## Hf4 S2 Se5 Te1 [No. 156]
HSEsol results
electronic density of states near the Fermi level (within about 0.4 eV): 0.103 states/eV per atom

## Bi1 In2 Ni2 [No. 156], Pb_Bi, substituted fraction x = 1/6
DFT-r2SCAN results
electronic density of states near the Fermi level (within about 0.4 eV): 0.467 states/eV per atom

## Hf1 Mg1 Zr6 [No. 123], neutral Zr_Hf, 32-atom supercell
DFT-PBEsol results
electronic density of states near the Fermi level (within about 0.4 eV): 1.190 states/eV per atom

## La1 Rh1 Sn5 [No. 123], In_Sn (11-fold site), substituted fraction x = 1/20
r2SCAN+rVV10 results
remark: doubtful: the cells may differ in a second way, such as a distortion that only some of them made, so their differences needn't come from the stated change
electronic density of states near the Fermi level (within about 0.4 eV): 0.405 states/eV per atom

## Hf1 Mo1 N4 Zr2 [No. 156], P_N (next to 3 Hf and 3 Mo), substituted fraction x = 1/16
r2SCAN+SOC results
electronic density of states near the Fermi level (within about 0.4 eV): 0.362 states/eV per atom

## Ag1 Ca1 Ga1 Mg1 [No. 216]
DFT-HSE06 results
electronic density of states near the Fermi level (within about 0.4 eV): 0.380 states/eV per atom

## Ir1 Sb2 Zr6 [No. 157]
DFT-HSE06 results
electronic density of states near the Fermi level (within about 0.4 eV): 0.556 states/eV per atom

## Bi1 P2 Sr4 [No. 122], Sn_Bi, with 12.5% tin
SG4 results
electronic density of states near the Fermi level (within about 0.4 eV): 0.716 states/eV per atom

## Al9 Co2 Y3 [No. 12], neutral Al_Y (12-fold site), 28-atom supercell
DFT-HSE06 results
electronic density of states near the Fermi level (within about 0.4 eV): 0.292 states/eV per atom

## Co3 Ni1 S1 Se7 [No. 8]
r2SCAN+rVV10 results
electronic density of states near the Fermi level (within about 0.4 eV): 0.510 states/eV per atom
enthalpy of mixing ΔH_mix from the C2/m end members Co3NiSe8 and Co3NiS8: 2.342 meV per atom

## Cu2 Mg1 O6 Zn3 [No. 157]
DFT-PBEsol results
electronic density of states near the Fermi level (within about 0.4 eV): 0.532 states/eV per atom
DOS spin polarization near E_F: -46.67 %
highest spin moment of any atom: 0.588 μ_B

## Ba2 Cu4 Ge3 Sn1 [No. 115], neutral V_Ge (4-fold site), 30-atom supercell
BEEF-vdW results
electronic density of states near the Fermi level (within about 0.4 eV): 0.529 states/eV per atom

## Sr3Au2Rh2Ge4 [C2/m], Ir substituting for Rh, 1 in 6
DFT-r2SCAN results
electronic density of states near the Fermi level (within about 0.4 eV): 0.422 states/eV per atom

## C3 Hf2 N4 Zr5 [No. 8], neutral V_Zr (site 1 of 5), 42-atom supercell
OFR2 results
electronic density of states near the Fermi level (within about 0.4 eV): 0.236 states/eV per atom

## Ag2CrO2 [P-3m1], neutral Ag-on-Cr antisite, 35-atom cell
DFT-r2SCAN results
electronic density of states near the Fermi level (within about 0.4 eV): 0.267 states/eV per atom
DOS spin polarization near E_F: 78.89 %
total magnetic moment per cell: 14.27 μ_B
highest spin moment of any atom: 2.324 μ_B

## HfNi2Si2 [I4/mmm], Sb substituting for Ni, 1 in 10
DFT (LDA) results
electronic density of states near the Fermi level (within about 0.4 eV): 0.391 states/eV per atom

## Hf2 Mg3 N6 Ta1 [No. 12], neutral V_Mg (site 2 of 2), 36-atom supercell
DFT-HSE06 results
electronic density of states near the Fermi level (within about 0.4 eV): 0.080 states/eV per atom

## Au1 Mg3 [No. 185], Cu_Au, substituted fraction x = 1/6
DFT (LDA) results
electronic density of states near the Fermi level (within about 0.4 eV): 0.305 states/eV per atom

## Pd2AuTe6 [P-31m], neutral Pd-on-Te antisite, 27-atom cell
DFT-PBEsol results
electronic density of states near the Fermi level (within about 0.4 eV): 0.487 states/eV per atom

## Hf1 Se3 Te1 Ti1 [No. 11], vanadium-on-Ti substitution, substituted fraction x = 1/4
r2SCAN+D3(BJ) results
remark: doubtful: the average over energy may be far from the value at the Fermi level itself, and can even change the other way
electronic density of states near the Fermi level (within about 0.4 eV): 0.276 states/eV per atom

## Ba2SrCa [P4mm], Cs substituting for Ba (next to 8 Ba, 4 Ca and 2 Sr), 1 in 16
DFT-PBEsol results
electronic density of states near the Fermi level (within about 0.4 eV): 1.397 states/eV per atom

## Co5 Ni4 Ru1 [No. 6]
DFT-PBEsol results
electronic density of states near the Fermi level (within about 0.4 eV): 1.141 states/eV per atom
DOS spin polarization near E_F: -33.54 %
highest spin moment of any atom: 1.813 μ_B

## V2WTa2C5 [R3m], neutral W-on-Ta antisite (site 1 of 2), 40-atom cell
HISS results
remark: doubtful: the cells may differ in a second way, such as a distortion that only some of them made, so their differences needn't come from the stated change
electronic density of states near the Fermi level (within about 0.4 eV): 0.325 states/eV per atom

## Al1 Co3 Cu3 [No. 8]
DFT-PBEsol results
electronic density of states near the Fermi level (within about 0.4 eV): 0.716 states/eV per atom
DOS spin polarization near E_F: -50.56 %
highest spin moment of any atom: 1.705 μ_B

## Y2CoZn [P4/mmm], neutral Zn vacancy, 32-atom cell
DFT-PBEsol results
electronic density of states near the Fermi level (within about 0.4 eV): 0.777 states/eV per atom
DOS spin polarization near E_F: -5.90 %
total magnetic moment per cell: 3.91 μ_B
highest spin moment of any atom: 0.805 μ_B

## distrontium cuprate [No. 71]
r2SCAN+SOC results
electronic density of states near the Fermi level (within about 0.4 eV): 0.124 states/eV per atom

## B2 Ta3 [No. 127]
GAM results
electronic density of states near the Fermi level (within about 0.4 eV): 0.290 states/eV per atom

## Ga5 In1 Sr5 [No. 187], neutral Sr_i, 33-atom supercell
DFT-HSE06 results
electronic density of states near the Fermi level (within about 0.4 eV): 0.397 states/eV per atom

## MgY2Sn9 [P4/mmm]
HISS results
electronic density of states near the Fermi level (within about 0.4 eV): 0.383 states/eV per atom

## Bi1 Cu1 Pd6 [No. 123], neutral V_Pd (next to 4 Cu and 8 Pd), 32-atom supercell
DFT-HSE06 results
electronic density of states near the Fermi level (within about 0.4 eV): 0.572 states/eV per atom

## In4 Rh3 [No. 166], neutral V_In (7-fold site), 28-atom supercell
DFT-HSE06 results
electronic density of states near the Fermi level (within about 0.4 eV): 0.428 states/eV per atom

## Al1 La1 [No. 63], Ga_Al (10-fold site), substituted fraction x = 1/16
DFT-HSE06 results
electronic density of states near the Fermi level (within about 0.4 eV): 0.483 states/eV per atom